Simulation summary

tetragonal Lu2Ge2O7 was studied in r²SCAN, where its shear modulus equals 69 GPa and its Young's modulus equals 180 GPa.
SnLuF7 (space group P2_1/c) was studied in r²SCAN, where its shear modulus equals 40 GPa and its Young's modulus equals 97 GPa.
Within r²SCAN, PtCu6O8 (space group P-1) is found to have a shear modulus of 47 GPa and a Young's modulus of 126 GPa.
GaSiSe (space group P6_3mc) was studied in r²SCAN+D4, where its shear modulus equals 24 GPa and its Young's modulus equals 59 GPa.
ordered Ni3Ge0.5Si0.5 (space group P4/mmm) was studied in r²SCAN, where its shear modulus equals 105 GPa and its Young's modulus equals 273 GPa.
Within r²SCAN+rVV10, Sn8In3Rh9K3 (space group R-3m) is found to have a shear modulus of 23 GPa and a Young's modulus of 58 GPa.
Within r²SCAN, BiSn2Pt3Hf2Lu (space group Imm2) is found to have a shear modulus of 63 GPa and a Young's modulus of 163 GPa.
Within r²SCAN, Al4Zr3Ta3N12 (space group R-3m) is found to have a shear modulus of 103 GPa and a Young's modulus of 266 GPa.